First-principles data

| Crystal | Symmetry | System | Theory | Calculated E_gap [eV] | measured |
|---|---|---|---|---|---|
| Ba2GaTaO6 | Fm-3m | - | HSE06@PBE | 5.80 | - |
| orthorhombic tridymite (SiO2) | C2221 | +2% uniaxial deformation along [010] | HSE06@PBE | 7.32 | unstrained SiO2 (α-quartz, P3121): band gap = 8.9 eV |
| ZrSnS3Se | P3m1 | under 4.5 GPa pressure | PBE0 | 1.55 | - |
| Ga2AlAsSb2 | P3m1 | +0.5% biaxial strain in the (0001) plane | DFT-PBEsol | 0.00 | - |
| ScInAl2N4 | P2/m | under biaxial strain of +2% in the (001) plane | GW (G0W0@PBE) | 2.47 | - |
| Sn3SiO8 | Immm | under biaxial strain of +2.25% in the (001) plane | DFT-PBE | 1.07 | - |
| CaFCl | F-43m | lattice fixed to that of PbFCl | HSE06@PBE | 7.31 | - |
| GeCSe4 | C2/m | - | WC | 0.29 | - |